DFT results

[DFT-r2SCAN] orthorhombic strontium molybdenum nitride (Sr3Mo2N6) (Imm2, no. 44): powder SHG coefficient = 23.2 pm/V, maximum second-order NLO coefficient d for co-polarized fundamental and SH waves = 40.7 pm/V, Miller's rule coefficient Δ = 0.148 pm/V